Computed values

Within DD-r²SCANH, V2SrBa2O8 in R-3m is found to have a calculated electronic band gap of 6.60 eV.
Y4Ag2InGa in R-3m was studied in r²SCAN+D3(BJ)-ATM, where its calculated electronic band gap equals 0.00 eV.
HgPb2Sn2Se5 in Cm was studied in HSE06 (remark: doubtful: the cells may differ in a second way, such as a distortion that only some of them made, so their differences needn't come from the stated change), where its calculated electronic band gap equals 0.49 eV.
Within PBEsol, CrVNb2 in Cmmm is found to have a calculated electronic band gap of 0.00 eV.
Zn3Cd2S2Se3(11-20) in R3m (8.0 Å thick) was studied in HSE06, where its calculated electronic band gap equals 2.70 eV.
Fe4La4Si3Ge5 in Cm was studied in r²SCAN, where its calculated electronic band gap equals 0.00 eV.
SnPb2SeTe2 in P3m1 was studied in HISS+SOC, where its calculated electronic band gap equals 0.21 eV.
Within HSE06, a slab model of the (110) surface of ZnBa (≈11 Å thick, Ba → Ca substitution at the outermost Ba sites) is found to have a calculated electronic band gap of 0.00 eV.
SnInTa4C2 in Amm2 was studied in r²SCAN+rVV10, where its calculated electronic band gap equals 0.00 eV.
Within r²SCAN, the (11-20) surface of InBi in P-6m2 (5.1 Å film) is found to have a calculated electronic band gap of 0.00 eV.
AlIrO4 in I4_1md was studied in HSE06, where its calculated electronic band gap equals 0.00 eV.
Mo3Ta2(0001) in R-3m (4.6 Å thick) was studied in HSE12s, where its calculated electronic band gap equals 0.00 eV.
Within mBEEF, ordered Li3As0.5Sb0.5 in P-6m2 is found to have a calculated electronic band gap of 0.92 eV.
SnAg2 in I4/mmm was studied in vdW-DF-cx, where its calculated electronic band gap equals 0.00 eV.
ordered ZrW0.5Mo1.5 in R-3m was studied in LDA, where its calculated electronic band gap equals 0.00 eV.
SnPd6Ca2(0001) in P-3m1 (11.9 Å thick) was studied in r²SCAN+D3(BJ)+SOC, where its calculated electronic band gap equals 0.00 eV.